DFT results

orthorhombic V2NiGa (Immm)
functional: r²SCAN
real part of the dielectric function at 633 nm: 2.3
imaginary part of the dielectric function at 633 nm: 20

tetragonal HfV2 (I4122)
functional: r²SCAN
real part of the dielectric function at 633 nm: 3.4
imaginary part of the dielectric function at 633 nm: 29

tetragonal Mg3Pt2Ag (P4/mmm)
functional: r²SCAN
real part of the dielectric function at 633 nm: -15
imaginary part of the dielectric function at 633 nm: 11

tetragonal BaPdPtGa2 (I-4m2)
functional: r²SCAN
real part of the dielectric function at 633 nm: -7.3
imaginary part of the dielectric function at 633 nm: 9.1

tetragonal ZrNiP2 (P4/nmm)
functional: r²SCAN
real part of the dielectric function at 633 nm: -0.44
imaginary part of the dielectric function at 633 nm: 22

orthorhombic ScMg2Pd2Zn (Pmc21)
functional: r²SCAN
real part of the dielectric function at 633 nm: -12
imaginary part of the dielectric function at 633 nm: 16

Ba5Zn3 (P4/mmm)
functional: r²SCAN+rVV10
real part of the dielectric function at 633 nm: -5.2
imaginary part of the dielectric function at 633 nm: 9.4

monoclinic Na2MgRhO4 (P2/m)
functional: r²SCAN
real part of the dielectric function at 633 nm: 4.3
imaginary part of the dielectric function at 633 nm: 2.0

tetragonal MoPd9Cu2 (P4/mmm)
functional: r²SCAN
real part of the dielectric function at 633 nm: -12
imaginary part of the dielectric function at 633 nm: 27

SrPtAl11 (C2/m)
functional: r²SCAN
real part of the dielectric function at 633 nm: -25
imaginary part of the dielectric function at 633 nm: 30

monoclinic Ag2ZnAl (P2/m)
functional: r²SCAN
real part of the dielectric function at 633 nm: -18
imaginary part of the dielectric function at 633 nm: 21

orthorhombic Ta4Ga2C (Pbam)
functional: r²SCAN
real part of the dielectric function at 633 nm: 8.0
imaginary part of the dielectric function at 633 nm: 21

Y8As3PSe3 (R-3m)
functional: r²SCAN+rVV10
real part of the dielectric function at 633 nm: 1.2
imaginary part of the dielectric function at 633 nm: 3.6

orthorhombic LaScCu3 (Cmcm)
functional: r²SCAN
real part of the dielectric function at 633 nm: -11
imaginary part of the dielectric function at 633 nm: 9.9

orthorhombic Ca3Zn2In (Cmmm)
functional: r²SCAN
real part of the dielectric function at 633 nm: -4.1
imaginary part of the dielectric function at 633 nm: 11

hexagonal CuMg2Se3 (P63/mcm)
functional: r²SCAN
real part of the dielectric function at 633 nm: 2.4
imaginary part of the dielectric function at 633 nm: 1.0